Computed values

## Fe5Pd2Pt5 (No. 12)
GGA-PBEsol results
shortest distance between two atoms: 2.593 Å

## AgCl6CsTe (No. 149)
HISS results
remark: doubtful
electron effective mass: 1.58 m_e